Al1 Ni1 (Pm-3m, #221) (sheared along [11-1] on (123), cell otherwise free to relax) was studied in r2SCAN meta-GGA, where its d(Ni–Ni) (most elongated Ni–Ni bond, shear strain γ = 17.5%) equals 3.196 Å, its d(Ni–Ni) (most elongated Ni–Ni bond, shear strain γ = 21%) equals 3.283 Å, its d(Ni–Ni) (most elongated Ni–Ni bond, shear strain γ = 24.5%) equals 3.366 Å, its d(Ni–Ni) (most elongated Ni–Ni bond, shear strain γ = 27%) equals 3.425 Å, its d(Ni–Ni) (most elongated Ni–Ni bond, shear strain γ = 28%) equals 3.447 Å and its d(Ni–Ni) (most elongated Ni–Ni bond, shear strain γ = 29.8%) equals 3.489 Å.
Within r2SCAN meta-GGA, Ni1 Si1 (Pnma, #62) (MnP-type, b < a < c, (101)[010] shear, all other stress components relaxed) (remark: past the peak, where the crystal may have given way) is found to have a d(Ni–Ni) (most elongated Ni–Ni bond, shear strain γ = 11.8%) of 2.991 Å.